[r2SCAN+rVV10] Ca3Al2P4 [C2/c]: bulk modulus B_0 = 64 GPa
[r2SCAN+D4] La2SeCl2 [#166]: bulk modulus B_0 = 25 GPa
[r2SCAN+rVV10] CaSb3 [#2]: bulk modulus B_0 = 37 GPa
[r2SCAN+U] GeV2O6 [#2]: bulk modulus B_0 = 153 GPa
[DFT (r2SCAN)] Mg2ZrCu [#129]: bulk modulus B_0 = 60 GPa
[DFT (r2SCAN)] Ni7SbAs2 [I4/mmm]: bulk modulus B_0 = 175 GPa
[r2SCAN+U] YMg30NiO32 [#123]: bulk modulus B_0 = 164 GPa
[DFT (r2SCAN)] Nb4AlC2 [#63]: bulk modulus B_0 = 215 GPa
[r2SCAN+U] Li2ZnSiO4 [#31]: bulk modulus B_0 = 103 GPa
[r2SCAN+rVV10] CdBiP [#5]: bulk modulus B_0 = 35 GPa
[DFT (r2SCAN)] Zr5Sn2C3 [#166]: bulk modulus B_0 = 149 GPa
[DFT (r2SCAN)] Y3Pd20P6 [Fm-3m]: bulk modulus B_0 = 165 GPa
[r2SCAN+rVV10] CuHg2AlS4 [I-4]: bulk modulus B_0 = 75 GPa
[r2SCAN+U] GdMoO4F [#14]: bulk modulus B_0 = 86 GPa
[DFT (r2SCAN)] PtAu3 [#166]: bulk modulus B_0 = 181 GPa
[DFT (r2SCAN)] antiperovskite Li3OBr: bulk modulus B_0 = 53 GPa
[DFT (r2SCAN)] Chevrel-phase Mo3Te4: bulk modulus B_0 = 37 GPa
[r2SCAN+rVV10] Hf2ZrN4 [#63]: bulk modulus B_0 = 251 GPa
[DFT (r2SCAN)] Cs2LiLa(BO3)2 [#57]: bulk modulus B_0 = 55 GPa
[DFT (r2SCAN)] TiV2O4 [#12]: bulk modulus B_0 = 164 GPa
[DFT (r2SCAN)] TaFeAs [#62]: bulk modulus B_0 = 158 GPa
[DFT (r2SCAN)] MoAl4 [Cm]: bulk modulus B_0 = 119 GPa
[DFT (r2SCAN)] Mn3FeGe2 [#72]: bulk modulus B_0 = 94 GPa
[r2SCAN+rVV10] Sn(SeO4)2 [#15]: bulk modulus B_0 = 20 GPa